Calculated properties

triclinic CuAu2PS4 in P1 / DFT-r2SCAN / average on-site force constant of Cu 52 N/m / average on-site force constant of Au 103 N/m / average on-site force constant of P 295 N/m / average on-site force constant of S 160 N/m
tetragonal Mg2SnSiAs4 in I-4, at 600 K / r²SCAN+rVV10 / phonon thermal conductivity 6.0 W/(m K) / monoisotopic lattice thermal conductivity 6.0 W/(m K) / lattice contribution to the thermal conductivity with 100 nm grains 3.0 W/(m K) / phonon thermal diffusivity D_ph 3.7 mm²/s / C_V per unit volume 1.60 MJ/(m³ K) / anharmonic phonon line width in % of frequency (heat-capacity-weighted average) 1.7
BiGeF7 in P21, at 300 K / DFT-r2SCAN / ω at 50% κ_ph accumulation (100 nm grains) 44 cm-1 / ω at 90% κ_ph accumulation (100 nm grains) 467 cm-1
SrYAgSe3 in Cmcm / r²SCAN+rVV10 and r²SCAN / frequency of the most intense Raman mode 185 cm-1 / percent area of the most intense Raman band 30 / absolute Raman efficiency of the dominant peak 450 ×10⁻⁹ per cm per sr / total Raman efficiency S_tot 1500 ×10⁻⁹ per cm per sr / isotropic average of the electronic dielectric tensor 6.63
hexagonal BaBr2 / DFT-r2SCAN / Kurtz–Perry effective second-harmonic generation coefficient d_KP 0.56 pm/V / max. d_SHG (all polarizations parallel) 0.81 pm/V / Miller δ 0.035 pm/V
SrBi2Se4 in R-3m, at 600 K / r²SCAN+rVV10 / cubic anharmonic force as a percentage of the harmonic force at classical thermal displacements 29 / percentage share of four-phonon interactions in the scattering of heat-conducting phonons 15 / percent of lattice heat conduction due to interband phonon tunneling 20
lead-tin yellow type I (Pb2SnO4) in P4_2/mbc, at 600 K / DFT-r2SCAN / 50% thermal conductivity accumulation frequency 28 cm-1 / 90% thermal conductivity accumulation frequency 260 cm-1
monoclinic CrGeS3 in P2_1/m, at 300 K / r²SCAN+rVV10 / 50% thermal conductivity accumulation frequency 71 cm-1 / 90% thermal conductivity accumulation frequency 151 cm-1
monoclinic Sn5O6 in P2_1/c / r²SCAN with spin–orbit coupling / intrinsic S at T = 900 K (DOS scattering model) -653 μV/K
orthorhombic ordered Na0.5Li1.5Si3 in Pnma / HSE06 with spin–orbit coupling / intrinsic σ/τ at room temperature 0.00033 ×10¹⁸ per Ω m s / intrinsic σ/τ at 600 K 0.079 ×10¹⁸ per Ω m s / intrinsic σ/τ at 900 K 0.60 ×10¹⁸ per Ω m s
orthorhombic AgBF4 in Pnma, p-type carriers / r²SCAN with spin–orbit coupling (remark: The holes are so heavy that they may hop rather than move in bands, which the calculation assumes) / Seebeck coefficient S at T = 900 K and doping concentration 1e+18 cm⁻³ 910 μV/K / Seebeck coefficient S at T = 900 K and doping concentration 1e+19 cm⁻³ 712 μV/K / Seebeck coefficient S at T = 900 K and doping concentration 1e+20 cm⁻³ 513 μV/K / Seebeck coefficient S at T = 900 K and doping concentration 1e+21 cm⁻³ 314 μV/K
orthorhombic BaY2NiO5 in Immm / r²SCAN+U and HSE06 / static relative permittivity 21.9